DFT results

- trifluorosulfonium tetrafluoroborate (F23), element: S: BSE on r2SCAN E_CBM − E_peak for the first S K-edge XANES peak (BSE) 8.0 eV, S K-edge XLD 0.00 Mb